Calculated properties

## α-cristobalite SiO₂(101) surface with 4.9 single silanol groups per nm², band of the symmetric C-H stretch of CH3 bonded to O (2 modes per cell) at the reacting site after the step O-Hf(OMe)3* → O-HfH(OMe)2* + H2C=O (earlier: Hf(OMe)4 monomer binds at O-H and loses OMe as MeOH), simulation cell of 1.6 nm²
GGA-PBEsol results
remark: not checked against measurements; another conformer than in r2SCAN+rVV10; the product may have lower forms
infrared intensity per cell for polarization perpendicular to the surface: 57 km/mol